InAs(001)-β2(2×4), clean, reaction Ga(C2H5)3(g) → Ga(C2H5)2* + C2H5* (dissociative adsorption) at the two atoms of one dimer (bare As and bare As), one of the top dimers, in-plane cell area 2.96 nm² by HSE06-D3(BJ)//r2SCAN+rVV10 (remark: r2SCAN+rVV10 missed its lab check on barriers) -> ΔE‡ (from the adsorbed state) 1.22 eV, E_TS − E(separated reactants) 0.02 eV, activation energy of the reverse reaction 2.01 eV, overall reaction barrier, maximum energy rise from any state to a subsequent state 1.22 eV
C_O + H near the interface of amorphous Al2O3 on amorphous InGaZn4O7, depth in a-Al2O3 = 0.3 Å, relative to interface 1 by TASK (remark: one site in one model; a metastable level in HSE06; the passivant doesn't stay bonded at the defect; includes a wider rearrangement of the stack; the same calculation in HSE06 missed its lab check) -> (+5/+4) charge transition level above the VBM of amorphous InGaZn4O7 1.41 eV
amorphous Ga2O3, O atom (bonded to 3 Ga; 3.78 Å from the defect) at interstitial H (charge +1; as a hydroxyl; nearest metals Ga at 2.3 Å, Ga at 2.6 Å, Ga at 2.7 Å, Ga at 2.7 Å and Ga at 2.9 Å) by LAK on r2SCAN geometries (remark: such values missed their lab check; a learned potential made the glass) -> ¹⁷O C_Q 3.18 MHz
adsorbate-free monoclinic WO3(001), reaction H2O → OH* + H* (dissociative adsorption), periodic surface cell, 1.08 nm² by transition-state theory on rev-vdW-DF2//r2SCAN+rVV10 (remark: r2SCAN+rVV10 missed its lab check on barriers) -> log10[k(400 °C)/s⁻¹], starting from the adsorbed state 4.2
Ag (metallic silver) (space group Fm-3m, #225), Ti substitutional (TiAg) by RPBE on r2SCAN geometries -> local magnetic moment on Ti 1.22 Bohr magnetons
nitrided SiO2 on the (0001) and (000-1) faces of 4H-SiC, Si atom (bonded to 1 H at 1.46 Å, 2 O at 1.61 to 1.66 Å and 1 N at 1.73 Å; bonded to the added H; 1.8 Å into the amorphous SiO2 from the interface at the Si face (0001) of 4H-SiC) at an O vacancy with added 2 H (charge +2; 1.3 Å into the amorphous SiO2 from the interface at the Si face (0001) of 4H-SiC) in a stack by HSE06 ΔSCF (remark: atoms' shifts narrowly missed their lab check; one small model of the interface; the frozen core made Si's shifts 12% too large in test molecules; includes this model's interface dipole) -> Si 2p CLS vs. the mean BE inside defect-free 4H-SiC 1.90 eV
hydroxylated anatase TiO2(001) slab with 4.7 terminally bound OH per nm² of surface, N atom (bonded to 2 H and C, and to Ti of the surface) of intact adsorbed aniline, adsorbed at an areal density of 0.78/nm² by r2SCAN+rVV10 (remark: the real surface's full reconstruction is left out) -> nitrogen–hydrogen bond length 1.01 angstrom, nitrogen–carbon bond length 1.43 angstrom, N–Ti(surf) bond length 2.30 angstrom, vertical position with respect to the top non-H surface atom prior to adsorption 0.7 angstrom
hexagonal lanthanum sesquioxide (space group P-3m1, #164), Al–Y complex (AlLa–YLa), charge -1, spin 1/2, about Cs symmetry, nucleus: Al with 4 O at 1.78 to 1.82 Å, 1 Y at 3.19 Å and 2 La at 3.24 Å, part of the defect, 3.19 Å from the atom with the most spin by PBEsol on HSE06 geometries (remark: the isotropic part lacks core polarization) -> isotropic component of the aluminum-27 hyperfine interaction 17.1 MHz, ²⁷Al anisotropic hyperfine constant b (A∥ = a + 2b) 0.33 MHz
Ru at the Σ3(110) twist GB in bcc Mo, solute coverage 1.19 atoms/nm² by PBEsol (remark: the same calculation in r2SCAN missed its lab check) -> segregation energy at the most stable site, relative to the most stable site in bulk Mo (negative = bound) -0.40 eV
amorphous oxide of Ga and Zn in the atomic ratio 1:1, Zn atom (bonded to 4 O; 2.78 Å from the defect) at interstitial H (charge -1; as a hydroxyl; nearest metals Zn at 2.6 Å, Ga at 2.6 Å, Zn at 2.7 Å, Zn at 2.8 Å and Ga at 2.9 Å) by LAK on r2SCAN geometries (remark: such values missed their lab check; a learned potential made the glass; metals trap two of the electrons; the sign means little, as η is near 1) -> zinc-67 quadrupolar coupling C_Q 29.0 MHz
α-aluminum(III) oxide (space group R-3c, #167), N at the O position (NO), μ_tot(q = +4) = 1 μB, μ_tot(q = +3) = 0 μB by HSE06 (remark: it has rearranged away from the named sites; the same atoms are lower as another defect; an unsure charge correction) -> (4+/3+) level relative to the valence band maximum 0.21 eV, (4+/3+) level's depth below the conduction band minimum 7.90 eV
amorphous oxide of Ga and Zn in the atomic ratio 1:2, Zn atom (with a share of the trapped electrons; neighbours O at 1.98, 2.01 and 2.09 Å; nearest metal Ga at 2.46 Å; 1.54 Å from the defect) at an O vacancy (charge 0; the missing O was bonded to 1 Ga and 2 Zn; nearest metals Ga at 1.5 Å, Zn at 1.5 Å, Zn at 1.9 Å, Ga at 3.0 Å and Zn at 3.3 Å) by LAK ΔSCF on r2SCAN geometries (remark: not checked against measurements; a learned potential made the glass) -> Zn 2p XPS binding energy shift vs. the mean over Zn atoms in the defect-free film -0.08 eV
baddeleyite-type hafnium(IV) oxide, Ba–vacancy complex (BaHf–VO), charge -3, spin 1/2, on the O site with 3 Hf at a mean 2.08 Å, about C1 symmetry, nucleus: Hf with 7 O at 2.05 to 2.24 Å, 3.49 Å from the atom with the most spin by r2SCAN on HSE06 geometries -> ∫(ρ↑ − ρ↓) dV over the atom's Voronoi cell 0.007 electrons
ZnSe (F-43m) at 6.25% Cl occupancy of the Se site (1.4×10²¹ Cl atoms per cm³), without spin-orbit coupling, periodic arrangement of neutral dopant atoms, undoped bulk r2SCAN cell dimensions by r²SCAN (remark: not checked against measurements) -> ε_F − ε_c for rigid undoped-host bands at matched electron concentration 1.350 eV, D(E_F) for rigid bands of the pure host at matched electron density 6e+21 per eV per cm³
CuAu-I ordered GaInAs2, Zn–vacancy complex (ZnGa–VAs), In and Ga in alternate (001) planes (the real alloy is mostly random), charge +2, atom: Zn with 3 As at 2.39 to 2.40 Å, part of the defect by HSE06 ΔSCF on r2SCAN geometries (remark: such values missed their lab check, which had only other elements; one k-point can split like atoms by about 0.3 eV) -> Zn 2p XPS chemical shift vs. Zn on the Ga site (q = -1) 1.13 eV
one Mg atom filling a single Zr vacancy 4.6 Å beneath the Si-terminated (021) facet of ZrSi2, lattice constants c < a < b by rev-vdW-DF2 (remark: this method missed its lab check on pure metals) -> ΔE_sub (Mg from Mg(s), Zr to Zr(s)) 3.03 eV
Al3Ru2 (space group I4/mmm, #139), Pd diffusing by the vacancy mechanism, Pd substituting for Al together with an Al vacancy as the initial state, whose lowest-energy solute-vacancy complex places Pd on an Ru site by r²SCAN -> Q_B(Pd, TS) from Bader charge analysis -1.51 e, magnetic moment of Pd at the transition state 0 Bohr magnetons, transition-state relaxation volume -4.3 Å^3, shortest Pd-Al interatomic distance at the saddle point 2.45 angstrom, shortest Pd-Ru interatomic distance at the saddle point 2.67 angstrom
CoSi2 (cobalt disilicide) (space group Fm-3m, #225), vanadium interstitial migration by PBEsol on r2SCAN geometries (remark: not checked against measurements) -> migration energy for three-dimensional diffusion 3.28 eV, transition-state solution energy of V, highest saddle, vs. elemental bulk V 2.32 eV
OH-terminated α-cristobalite SiO2(101) with 4.9 single Si-OH groups per nm², band of the umbrella of CH3 bonded to two Al (one mode per cell) at the reacting site after the step O-SiMe3* + Al2Me6 → O-Al2Me5* + SiMe4 (earlier: SiMe3(NMe2) binds at O-H and loses NMe2 as HNMe2), supercell cross-section 1.6 nm² by r2SCAN+rVV10 (remark: not checked against measurements; the product may have lower forms) -> out-of-plane IR intensity per cell 8.6 km/mol
bare ruthenium (0001) substrate, band of the symmetric C-H stretch of CH3 bonded to In (2 modes per cell) at the reacting site after the step InMe3 → InMe2* + Me*, supercell cross-section 1.0 nm² by PBEsol (remark: such values missed their lab check in r2SCAN+rVV10; the product may have lower forms) -> intensity-weighted harmonic frequency ΣI_iω_i/ΣI_i 2951 cm⁻¹
clean bixbyite Y2O3(111) surface, surface Y atom (bonded to 5 O, and to O of the adsorbate; 1.0 Å below the adsorbate-free surface's top heavy atom) beside intact adsorbed MoO2Cl2, adsorbed at an areal density of 0.52/nm² by r2SCAN ΔSCF on r2SCAN+rVV10 geometries (remark: its lab check passed, but had no case like this; partly dissociated, with a bond stretched by over 18%; its calibration, in a metal, may not carry over; at best metastable, as a reacted form is lower; less sure for a transition metal in a compound) -> Y 3d5/2 BE (vs. E_vac of the adsorbate-free surface, one-point calibration to experiment) 161.24 eV
Zr(MeCp)2(CH3) adsorbed on Al-terminated D023-ZrAl3(110) by rev-vdW-DF2 (remark: some starts fell apart, so it may be short-lived) -> shortest Zr-Al distance (adsorbate Zr, surface Al) 2.94 angstrom, shortest C-Al distance (adsorbate C, surface Al) 2.20 angstrom, longest Zr-C bond length in the adsorbate 2.57 angstrom, intra-adsorbate Zr–H bond length 2.11 angstrom, longest C–C bond in the adsorbed species 1.50 angstrom
pristine C54 TiSi2(001), Si atom (in Br2Si; bonded to 2 Br, and to 2 Si and 2 Ti of the surface) of reacted SiBr4 (split into Br2Si (on Si and Ti) and 2 × Br (on Ti)), adsorbed at an areal density of 0.64/nm² by r2SCAN+rVV10 (remark: the thin slab distorts; the surface is metastable, as it has a lower form; other products may be lower) -> silicon–bromine bond length 2.34 angstrom, shortest bond length Si-Si (to the surface) 2.23 Å, longest bond length Si-Si (to the surface) 2.24 Å, minimum adsorbate–substrate bond length d(Si–Ti) 2.79 angstrom, longest Si–Ti bond length to the surface 2.80 angstrom, vertical position with respect to the top non-H surface atom prior to adsorption 1.4 angstrom
elementary step W(CH3)(CH)* + * → W(CH)* + CH3* on W(110) by harmonic transition-state theory on RPBE//rev-vdW-DF2 -> log₁₀ of the forward rate constant k_f (s⁻¹) at 200 °C 5.5, log₁₀ of the forward rate constant k_f (s⁻¹) at 300 °C 6.7, log₁₀ of the forward rate constant k_f (s⁻¹) at 400 °C 7.6, log10 k_b (s⁻¹ per site, unit coverages) at 300 °C 8.8